Computed values

HISS+SOC run on AgAu2In in Cmc21 finished: computed band gap = 0.0 eV
BLYP run on B2 HfRu, under uniaxial strain of +3% in the [111] direction finished: computed band gap = 0.0 eV
r2SCAN+D3(BJ) run on selenium disulfide (SeS2) in No. 166 finished: computed band gap = 0.8 eV
rSCAN run on BaZrF6 in Fm-3m, -0.75% biaxial strain in the (110) plane finished: computed band gap = 7.9 eV
DD-RSH-CAM run on InPS3Se in No. 1 finished: computed band gap = 3.7 eV
HSE06 run on K2SrO2 in No. 164 finished: computed band gap = 0.9 eV
PBEsol run on TaW4MoAs6 in P3m1, -0.8% uniaxial strain along [0001] finished: computed band gap = 0.0 eV
PBEsol run on HfSn2O6 in P-31m finished: computed band gap = 2.8 eV
HSE06 run on tetragonal perovskite potassium niobium oxide, -2% equibiaxial strain in (110) finished: computed band gap = 2.9 eV
HSE06 run on Pd6AuCu in No. 123, [001] axis strained by +2.4%, remaining dimensions unchanged finished: computed band gap = 0.0 eV
PBEsol+DMFT run on CaCoSb2 in No. 129, under 6 GPa pressure finished: computed band gap = 0.0 eV
r2SCAN run on NdNiAl2 in No. 63, under uniaxial strain of -1% in the [001] direction finished: computed band gap = 0.0 eV